| formula | space group | functional | result | lab value |
|---|---|---|---|---|
| CuInTe2 | Pmn21 | r²SCAN | volumetric mass density 5.907 g cm⁻³; mean nearest-neighbour distance 2.634 angstrom; a-axis length 4.425 angstrom; lattice constant b 8.870 angstrom; c 6.210 angstrom; d_min(Cu–any atom) 2.574 angstrom | CuInTe2 (chalcopyrite, I-42d): density 6.1 g/cm³ |
| stannite Cu2CdSiTe4 | I-42m | HSE06 | volumetric mass density 5.713 g cm⁻³; mean nearest-neighbour distance 2.592 angstrom; a-axis length 6.163 angstrom; c 11.91 angstrom; average distance from Te to its 4 nearest neighbors 2.645 angstrom | density 5.8811 g/cm³ (tetragonal, calculated from X-ray cell), a = 6.12, c = 11.79 Å (tetragonal) |
| Sr2OS | R-3m | r²SCAN | volumetric mass density 4.207 g cm⁻³; mean nearest-neighbour distance 2.748 angstrom; a-axis length 3.947 angstrom; c 19.60 angstrom; mean bond length between the Sr site and its 6 nearest neighbours 2.809 angstrom | - |
| Mg2ZnS3 | P-3m1 | r²SCAN | volumetric mass density 3.405 g cm⁻³; mean nearest-neighbour distance 2.567 angstrom; a-axis length 3.644 angstrom; c 8.913 angstrom; mean bond length between the S site and its 6 nearest neighbours 2.576 angstrom | - |